compound; space group; case; method; result; lab value
RbFe₂Pd₂As₂; No. 12; -; r2SCAN; "modulus of rigidity (G) 17 GPa; E-modulus 46 GPa"; -
LiMgFeF₆; No. 35; element: Li; r²SCAN+U; energy above hull after full Li removal 82 meV/atom; -
Cs₇Rb₂Te₁₀; No. 10; -; r²SCAN+rVV10; "crystal density 4.72 g/cc; energy above the convex hull of competing phases 53 meV/atom; E_coh per atom 2.68 eV per atom; N(E_F) 0.57 per eV per atom"; -
SrFe₂Se₄; No. 97; -; r2SCAN; formation energy per atom -0.97 eV per atom; -
Cs3OI; Pm-3m; -; r²SCAN+rVV10; "crystal density 4.62 g/cc; energy above the convex hull of competing phases 72 meV/atom; E_coh per atom 2.76 eV per atom"; -
Na2Be5As4; Imm2; -; PBE; "crystal density 3.54 g/cc; energy above the convex hull of competing phases 58 meV/atom; E_coh per atom 3.18 eV per atom; N(E_F) 0.05 per eV per atom"; -
CdCoTc2O6; Pmc21; -; r²SCAN+U; volume per atom 10.9 Å³/atom; -
RbCo2TeO6; C2; -; r²SCAN+rVV10; bulk modulus B_0 66 GPa; -
Tl₄Cr₈O₂₅; No. 1; -; r²SCAN+U; magnetic moment 0.00 μB/atom; -
mercurous tellurite; No. 28; -; DD-r²SCANH with spin-orbit coupling; bandgap difference (lowest direct − fundamental, DD-r2SCANH) 0.18 eV; -
theta-TaN; P-6m2; compare: structure; BEEF-vdW against the same structure; energy above the lower-energy structure in the trial report (BEEF-vdW) 25 meV/atom; -
Ca₃Os₂Ga₂Si₄; No. 71; -; r2SCAN; "modulus of rigidity (G) 58 GPa; E-modulus 145 GPa"; -
soluble anhydrite (anhydrous calcium sulfate); No. 180; -; r2SCAN; formation energy per atom -2.38 eV per atom; formation enthalpy = -2.4249 eV/atom (soluble form β, 298 K)
LiCa2Os3; R-3m; -; r2SCAN; "crystal density 10.11 g/cc; energy above the convex hull of competing phases 24 meV/atom; E_coh per atom 5.00 eV per atom; N(E_F) 0.36 per eV per atom"; -
TaNi₄Be₂; No. 136; -; r2SCAN; "crystal density 9.73 g/cc; energy above the convex hull of competing phases 186 meV/atom; E_coh per atom 5.10 eV per atom; N(E_F) 0.72 per eV per atom"; -
potassium magnesium hydride; No. 221; -; HSE06; "calculated minimum direct band gap 5.82 eV; crystal density 1.72 g/cc; energy above the convex hull of competing phases -14 meV/atom"; -
enargite-type Cu₃SbS₄; -; -; HSEsol; "calculated minimum direct band gap 0.79 eV; calculated band gap with SOC 0.79 eV; crystal density 4.82 g/cc; energy above the convex hull of competing phases -28 meV/atom"; Cu3SbS4 (famatinite, I-42m): band gap = 0.74 eV (298 K), density = 4.687 g/cm³ (298 K, mineral, pycnometric)
lithium hexaboride; No. 216; -; PBE; "crystal density 2.24 g/cc; energy above the convex hull of competing phases 126 meV/atom; E_coh per atom 5.63 eV per atom"; -
Na₂Ag₄SeS₂; No. 156; -; r2SCAN; "crystal density 5.31 g/cc; energy above the convex hull of competing phases 30 meV/atom; E_coh per atom 2.98 eV per atom"; -
ZnSO4; Pnma; -; GW (G0W0 from r²SCAN); calculated E_gap 7.54 eV; -
thallous nitrite; No. 36; -; G0W0 from r²SCAN (with r²SCAN's spin-orbit coupling added); "calculated direct QP gap (G₀W₀+SOC) 4.74 eV; calculated direct QP gap minus fundamental QP gap (G_0W_0, SOC included) 0.07 eV"; -
cubic double perovskite Rb₂NaBiF₆; -; -; HSE06; "calculated minimum direct band gap 6.45 eV; crystal density 4.59 g/cc; energy above the convex hull of competing phases 11 meV/atom"; -
Cm₂Mo₃Si₄; No. 14; -; r2SCAN; volume per atom 17.1 Å³/atom; -
Li2CuSiO4; I-42m; -; PBE; "maximum local magnetic moment 0.56 μ_B; magnetisation μ_0M 0.00 T; energy advantage of parallel spin alignment over the best alternative arrangement -5 meV per magnetic atom"; -